Simulation summary

HSE06 ΔSCF on r2SCAN+rVV10 geometries run on non-crystalline SiO2 carrying 4.1 Si-CH3 terminations per nm² of surface, Cl atom (in ClF, which has no bond to the surface; bonded to F) of reacted ClF3 (split into ClF (with no bond to the surface), CH3F (with CH3 from the slab, with no bond to the surface) and F (on Si)), 0.69 nm⁻² coverage (remark: not checked against measurements; one small patch, and a learned potential made the glass; other products may be lower; less sure, as electrons probably drifted into a level that the hole pulls down; a charge-transfer final state, so the main line may lie higher) finished: Cl 2p3/2 binding energy shift relative to Cl bonded to 3 F in gas-phase ClF3 = -5.98 eV
DFT (r2SCAN) run on amorphous InGaZnO4 of low density (5.24 g/cm³), In atom (neighbours O at 2.10, 2.14, 2.17, 2.19, 2.25 and 2.33 Å; nearest metal Zn at 3.00 Å), defect-free, quenched sample 2 (remark: not checked against measurements; a learned potential made the glass) finished: initial-state In 1s core-level binding energy shift relative to the In average in the defect-free film = -0.07 eV
r2SCAN on r2SCAN+rVV10 geometries run on bare Ru(0001), surface Ru atom (bonded to 9 Ru, and to O of the adsorbate; level with the adsorbate-free surface's top heavy atom) beside intact adsorbed SiMe3(OH), coverage 0.99 per nm² finished: atoms-in-molecules (AIM) charge on Ru in the ground state = 0.12 e, Bader atomic charge q(Ru) in the core-hole final state, hole charge counted = -0.16 e